r2SCAN gives the rubidium palladium fluoride Rb3PdF6 (P2_1/c, monoclinic) an electron effective mass of 6.30 m₀. r2SCAN predicts that Na2ScInSi4O12 (C2, monoclinic) has an electron effective mass of 0.52 m₀. r2SCAN+rVV10 predicts that GeSeF (C2/m, monoclinic) has an electron effective mass of 0.83 m₀. r2SCAN+U gives the chromium titanium molybdenum oxide CrTiMoO6 (P4_2nm, tetragonal) an electron effective mass of 1.30 m₀. r2SCAN+rVV10 gives C13H13BrO4S (P-1, triclinic) an electron effective mass of 5.60 m₀. r2SCAN+rVV10 predicts that CsH2F (Pmmn, orthorhombic) has an electron effective mass of 0.82 m₀. r2SCAN+rVV10 gives the lithium barium plutonium telluride LiBaPuTe3 (Cmcm, orthorhombic) an electron effective mass of 21.00 m₀. r2SCAN gives the lithium barium scandium fluoride LiBaScF6 (P-31c, trigonal) an electron effective mass of 48.00 m₀. r2SCAN+U+rVV10 gives the yttrium chromium bromide YCrBr6 (C2, monoclinic) an electron effective mass of 3.00 m₀. r2SCAN+U predicts that the barium nickel iridium oxide BaNiIrO6 (P312, trigonal) has an electron effective mass of 14.00 m₀. r2SCAN+U+rVV10 gives Rb2Mn3Br8 (R-3m) an electron effective mass of 0.36 m₀. r2SCAN predicts that the zinc titanium nitride ZnTiN2 (P3m1, trigonal) has an electron effective mass of 2.00 m₀.